First-principles data

(11$\bar{2}$0) TiHfCN surface (R3m), 9.4 Å film by DFT (PBE) -> electronic density of states near the Fermi level (within about 0.2 eV) 0.391 states/eV per atom
(010) ordered Ge$_{0.5}$Si$_{0.5}$P surface (Cm), 3.5 Å film by DFT (PBEsol) -> nearest-neighbor distance averaged over all atoms 2.228 Å, z$_{max}$ − z$_{min}$ of the slab's atomic positions 2.053 Å, shortest nearest-neighbor distance 2.137 Å
In2SeS (P63mc) by PBE+D3 -> electron effective mass 0.10 m_0
CaFCl (P63/mmc), (11-20) surface, 7.8 Å film by DFT (PBE) -> ionisation energy 7.06 eV
CdO (Fm-3m), (001) surface, 16.7 Å film by SevenNet-l3i5 (machine-learned potential) -> surface energy γ 0.52 J m⁻²; vs lab value: CdO (Fm-3m): mean surface energy 0.5 J/m² (rough surface enthalpy from heat of dissolution of powder, heat of solution calorimetry)
ordered W$_{0.5}$Mo$_{0.5}$S$_2$, sheet by rSCAN (remark: doubtful: it includes the strain energy of another functional's geometry) -> E$_f$ -0.79 eV atom⁻¹
Al$_2$HfO$_5$ (Cmcm) by mBJ -> m$_h$* (harmonic average over directions) 1.329 m_0
CoNi$_2$Si$_6$ (P$\bar{3}$m1), Au$_{\mathrm{Co}}$, 1 in 4 by DFT-LDA (remark: doubtful: it includes the strain energy of another functional's geometry) -> energy of substitution 3.32 eV
(11$\bar{2}$0) NiZnSe$_2$ surface (R$\bar{3}$m), 3.6 Å film by DFT (PBE) -> nearest-neighbor distance averaged over all atoms 2.332 Å, z$_{max}$ − z$_{min}$ of the slab's atomic positions 3.107 Å, shortest nearest-neighbor distance 2.319 Å
orthorhombic platinum silicide (Pnma), Ni$_{\mathrm{Pt}}$, 1 in 16 by DFT (PBE) -> energy of substitution 0.34 eV
GaAlNAs (P3m1), (11-20) surface, 7.0 Å film by DFT (PBEsol) -> nearest-neighbor distance averaged over all atoms 2.012 Å, z$_{max}$ − z$_{min}$ of the slab's atomic positions 6.688 Å, shortest nearest-neighbor distance 1.834 Å
orthorhombic tridymite (silica) (C222$_1$), (110) surface, 13.1 Å film by DFT (PBEsol) -> conduction band minimum below the vacuum level 4.83 eV; vs lab value: SiO2 (amorphous): electron affinity 0.9 eV (298 K)